Calculated properties

PBEsol gives Mg2InN in R-3m, No. 166 a ΔE_f of -0.50 eV per atom.
PBEsol predicts that a Ni-for-Pt substitution (Ni_Pt) in Pt3In8Ga in Pm-3m, No. 221 (1 in 6) has a DOS within ~0.4 eV of E_F of 0.343 states/eV per atom.
LDA gives the (100) surface of TiIrCoGe in I-4m2, No. 119 (9.6 Å film) a work function φ of 4.39 eV.
LDA gives the (11-20) surface of ordered Mg0.25Hg0.25Zn0.5S in R3m, No. 160 (9.8 Å film) an E_vac − E_CBM of 4.05 eV.
HSE06 gives the (10-10) surface of Zr2NiZn3 in P63/mmc (8.8 Å film) a magnetic moment of 0.35 μB/atom.
r2SCAN+SOC gives the (110) surface of Ag2Cu3Al8 in Cmmm, No. 65 (6.8 Å film) a computed VBM–CBM gap of 0.00 eV.
PBEsol gives a (010) slab of Cu5Sb (about 8 Å thick, with As for the outermost Sb) a work function φ of 4.61 eV.
r2SCAN gives ordered CaY2Hf0.5Ti0.5P4 in C2/m, No. 12 a mean atomic volume of 21.4 Å³/atom.
MACE-MPA-0+D3(BJ) (machine-learned potential) predicts that ordered HgGe0.5Si0.5P2 in I-4, No. 82 has a bulk modulus B_0 of 86 GPa.
HSE06 predicts that a neutral C interstitial in TaMo3Ge4Si4 in Pm (24-atom cell, from the pure elements) (remark: doubtful: it includes the strain energy of another functional's geometry) has a formation enthalpy of 2.67 eV.
r2SCAN predicts that the (100) surface of ZrNi2Al5 in I4/mmm, No. 139 (8.0 Å film) has a mean distance to the closest neighbouring atom of 2.485 Å, a height difference between the highest and lowest nuclei in the film of 6.109 Å and a shortest interatomic distance of 2.310 Å.
optPBE-vdW gives a Ta-for-Sc substitution (Ta_Sc) in ScCu5 in F-43m, No. 216 (1 in 4) a DOS within ~0.4 eV of E_F of 0.510 states/eV per atom.
r2SCAN+SOC predicts that the (100) surface of Ta3NbV in C2/m, No. 12 (19.8 Å film) (remark: doubtful: it includes the strain energy of another functional's geometry) has a surface energy of 2.76 J/m2.
HISS gives a freestanding sheet of gallium(III) selenide in C2/m, No. 12 (2 layers) a computed smallest direct gap of 2.407 eV and a reciprocal of the direction-averaged inverse hole effective mass of 0.360 m_0. Experimentally, bulk Ga2Se3 (α, sphalerite, F-43m) has a smallest direct gap of 2.1 eV.
r2SCAN predicts that C38-type manganese aluminum germanide has a DOS within ~0.4 eV of E_F of 0.351 states/eV per atom, a spin polarization near the Fermi level of 30.66 % and a highest spin moment of any atom of 2.592 μB. In experiments on MnAlGe (P4/nmm), the ordered moment is 1.7 μB (Cu2Sb type, for Mn, M(I) site).
r2SCAN+D3(BJ) gives a freestanding sheet of SbSeCl in P3m1, No. 156 (4 layers) a cleavage energy E_cl of 0.36 J/m2.